DFT results

LDA predicts that B4 MgSe ((0001) biaxial strain, ε = +1%) has an energy relative to the unstrained cell of 1.522 meV/atom and a mean in-plane stress, positive in tension of 0.897 GPa.
HSE06 gives In3GaN2As2 (space group Cm) (+1% biaxial strain in the (010) plane, other dimensions held) an energy relative to the unstrained cell of 2.648 meV/atom and a mean in-plane stress, positive in tension of 2.108 GPa.
PET-OMat-S (machine-learned potential) gives M'-GdTaO4 ((001) biaxial strain, ε = +1%) an energy relative to the unstrained cell of 1.790 meV/atom and a mean in-plane stress, positive in tension of 2.135 GPa.
PET-MAD-S 1.6 (machine-learned potential) predicts that KRb3Pt2H4 (space group P-4m2) (-1.6% uniaxial strain parallel to [100]) has an energy relative to the unstrained cell of 0.573 meV/atom and a uniaxial stress, positive in tension of -0.470 GPa.
r2SCAN gives TaIrSi (space group F-43m) (biaxially strained by -2.25% in the (001) plane, cell otherwise fixed) an energy relative to the unstrained cell of 29.41 meV/atom and a mean in-plane stress, positive in tension of -12.65 GPa.
r2SCAN+rVV10 predicts that GeSiC (space group Imm2) (+1.5% uniaxial strain parallel to [100]) has an energy relative to the unstrained cell of 2.535 meV/atom and a uniaxial stress, positive in tension of 3.889 GPa.
MACE-MPA-0 (machine-learned potential) predicts that YSc2InN4 (space group I-4m2) (-2.4% biaxial strain in the (001) plane) has an energy relative to the unstrained cell of 17.63 meV/atom and a mean in-plane stress, positive in tension of -9.625 GPa.
r2SCAN gives MgCd2S3 (space group P3m1) (biaxially strained by -3% in the (0001) plane, cell otherwise fixed) an energy relative to the unstrained cell of 19.67 meV/atom and a mean in-plane stress, positive in tension of -4.545 GPa.
TM gives 2H-SiC (under +4.5% shear between [1-100] and [11-20]) an energy relative to the unstrained cell of 12.81 meV/atom and a shear stress of 8.886 GPa.
LDA gives Sb4Se3 (space group R-3m) (-1% uniaxial strain parallel to [1-100]) an energy relative to the unstrained cell of 0.542 meV/atom and a uniaxial stress, positive in tension of -0.567 GPa.
LDA predicts that MgB2SeS3 (space group Cm) ((100) biaxial strain, ε = +1.5%) has an energy relative to the unstrained cell of 2.673 meV/atom and a mean in-plane stress, positive in tension of 1.745 GPa.
MACE-MPA-0 (machine-learned potential) gives WPd2Ag (space group P4/mmm) (+1.5% biaxial strain in the (001) plane, other dimensions held) an energy relative to the unstrained cell of 8.187 meV/atom and a mean in-plane stress, positive in tension of 5.248 GPa.
MEAM (force field) gives cubic AlN (space group F-43m) (-0.5% uniaxial strain parallel to [111]) an energy relative to the unstrained cell of 0.210 meV/atom and a uniaxial stress, positive in tension of -1.292 GPa.
rev-vdW-DF2 predicts that orthorhombic SiS2 (uniaxial ε_[100] = -1.5%, ε⊥ = 0) (remark: doubtful: it relaxed to a cell whose proportions differ from the given one's by over 8%) has an energy relative to the unstrained cell of 0.439 meV/atom and a uniaxial stress, positive in tension of -0.270 GPa.
r2SCAN predicts that MgZnO2 (space group Cmmm) (biaxially strained by +1% in the (001) plane, cell otherwise fixed) has an energy relative to the unstrained cell of 1.787 meV/atom and a mean in-plane stress, positive in tension of 2.452 GPa.
r2SCAN predicts that Na3LiSr2O4 (space group Cm) (-2% biaxial strain in the (100) plane) has an energy relative to the unstrained cell of 5.044 meV/atom and a mean in-plane stress, positive in tension of -2.855 GPa.